Simulation summary

With LAK on r2SCAN geometries, we obtain for SiGe (F-43m) with Ga on 3.7% of the Ge sites (8.7×10²⁰ cm⁻³) (ordered alloy, periodic array of neutral dopants, at the undoped r2SCAN lattice, no spin-orbit coupling) (remark: the same calculation in HSE06 missed its lab check) an optical mass m_opt of the pristine host in the rigid-band approximation (RBA) at equivalent hole doping of 0.342 m0 and an unscreened plasma energy E_p for an equal density of holes in the frozen band structure of the undoped crystal of 1.87 eV. With DFT-r2SCAN, we obtain for gallium-doped silicon (Fd-3m) with a substitutional dopant concentration of 9.2×10²⁰ cm⁻³ (1.85 at.%) (periodic array of neutral dopants, at the undoped r2SCAN lattice, no spin-orbit coupling) (remark: the same calculation in HSE06 missed its lab check) an optical mass m_opt of the pristine host in the rigid-band approximation (RBA) at equivalent hole doping of 0.372 m0 and an unscreened plasma energy E_p for an equal density of holes in the frozen band structure of the undoped crystal of 1.85 eV. Calculations on Ta-doped 2H-MoSe₂ (P63/mmc) with 2% of Mo sites substituted (3.2×10²⁰ cm⁻³) (bulk layered crystal, periodic array of neutral dopants, at the undoped r2SCAN+rVV10 lattice, no spin-orbit coupling) with TASK on r2SCAN+rVV10 geometries (remark: the same calculation in HSE06 missed its lab check) yield an optical mass m_opt of the pristine host in the rigid-band approximation (RBA) at equivalent hole doping of 0.909 m0 and an unscreened plasma energy E_p for an equal density of holes in the frozen band structure of the undoped crystal of 0.700 eV. With LAK on r2SCAN+rVV10 geometries, we obtain for 2H-MoSe2 (P63/mmc) with Re on 12.5% of the Mo sites (2.0×10²¹ cm⁻³) (bulk layered crystal, periodic array of neutral dopants, at the undoped r2SCAN+rVV10 lattice, no spin-orbit coupling) (remark: the same calculation in HSE06 missed its lab check; the sampled k-points may miss some valleys) an electron optical effective mass (undoped host, same electron concentration, jellium background) of 0.786 m0 and an unscreened plasma energy ħω_p of the undoped host at the same electron density in jellium of 1.88 eV. With TASK on r2SCAN geometries, we obtain for Si₃Ge (P-4m2) containing 1.5×10²¹ cm⁻³ of substitutional P_Si (4.17% of the Si sublattice) (ordered alloy, periodic array of neutral dopants, site beside 4 Si, at the undoped r2SCAN lattice, site symmetry -42m, no spin-orbit coupling) (remark: the same calculation in HSE06 missed its lab check; another form is close in energy, and other methods may prefer it; the sampled k-points may miss some valleys) an electron optical effective mass (undoped host, same electron concentration, jellium background) of 0.450 m0 and an unscreened plasma energy ħω_p of the undoped host at the same electron density in jellium of 2.15 eV. With DFT-r2SCAN, we obtain for P-substituted 4H-SiC (P63mc, dopant concentration 3.8×10²⁰ cm⁻³, 0.781% of C positions) (periodic array of neutral dopants, site beside 4 Si (quasi-cubic), at the undoped r2SCAN lattice, site symmetry 3m, no spin-orbit coupling) (remark: the same calculation in HSE06 missed its lab check; another form is close in energy, and other methods may prefer it) an optical mass for the same number of electrons added to the frozen bands of the undoped host of 0.407 m0 and an unscreened ħω_p (undoped host, rigid bands, same electron concentration) of 1.13 eV. With HSE06 on r2SCAN geometries, we obtain for the 4H polytype of SiC (P6₃mc) with arsenic substituted for 2.08% of its silicon atoms (1.0×10²¹ dopants per cm³) (periodic array of neutral dopants, site beside 4 C (quasi-cubic), at the undoped r2SCAN lattice, site symmetry 3m, no spin-orbit coupling) (remark: this method missed its lab check; another form is close in energy, and other methods may prefer it) an optical mass for the same number of electrons added to the frozen bands of the undoped host of 0.421 m0 and an unscreened ħω_p (undoped host, rigid bands, same electron concentration) of 1.82 eV. Calculations on B-doped Si₃Ge (P-4m2, 1.5×10²¹ cm⁻³, 12.5% of Ge sites substituted) (ordered alloy, periodic array of neutral dopants, at the undoped r2SCAN lattice, no spin-orbit coupling) with HSE06 on r2SCAN geometries (remark: this method missed its lab check) yield an optical mass m_opt of the pristine host in the rigid-band approximation (RBA) at equivalent hole doping of 0.375 m0 and an unscreened plasma energy E_p for an equal density of holes in the frozen band structure of the undoped crystal of 2.36 eV. With TASK on r2SCAN geometries, we obtain for P-substituted 4H-SiC (P63mc, dopant concentration 7.6×10²⁰ cm⁻³, 1.56% of Si positions) (periodic array of neutral dopants, site beside 4 C (quasi-cubic), at the undoped r2SCAN lattice, site symmetry 3m, no spin-orbit coupling) (remark: the same calculation in HSE06 missed its lab check; another form is close in energy, and other methods may prefer it) an optical mass for the same number of electrons added to the frozen bands of the undoped host of 0.407 m0 and an unscreened ħω_p (undoped host, rigid bands, same electron concentration) of 1.60 eV. With LAK on r2SCAN geometries, we obtain for Bi-substituted Si₃Ge (P-4m2, 2.08% of Ge atoms replaced, dopant density 2.5×10²⁰ cm⁻³) (ordered alloy, periodic array of neutral dopants, at the undoped r2SCAN lattice, no spin-orbit coupling) (remark: the same calculation in HSE06 missed its lab check) an optical mass for the same number of electrons added to the frozen bands of the undoped host of 0.450 m0 and an unscreened ħω_p (undoped host, rigid bands, same electron concentration) of 0.877 eV. With DFT-r2SCAN, we obtain for Sb-substituted 4H-SiC (P63mc, dopant concentration 7.6×10²⁰ cm⁻³, 1.56% of Si positions) (periodic array of neutral dopants, site beside 4 C (hexagonal), at the undoped r2SCAN lattice, site symmetry 3m, no spin-orbit coupling) (remark: the same calculation in HSE06 missed its lab check; another form is close in energy, and other methods may prefer it) an optical mass for the same number of electrons added to the frozen bands of the undoped host of 0.420 m0 and an unscreened ħω_p (undoped host, rigid bands, same electron concentration) of 1.57 eV. Calculations on As-doped 2H-WS₂ (P63/mmc) with 2.08% of S sites substituted (7.7×10²⁰ cm⁻³) (bulk layered crystal, periodic array of neutral dopants, at the undoped r2SCAN+rVV10 lattice, no spin-orbit coupling) with HSE06 on r2SCAN+rVV10 geometries (remark: this method missed its lab check) yield an optical mass m_opt of the pristine host in the rigid-band approximation (RBA) at equivalent hole doping of 0.740 m0 and an unscreened plasma energy E_p for an equal density of holes in the frozen band structure of the undoped crystal of 1.19 eV.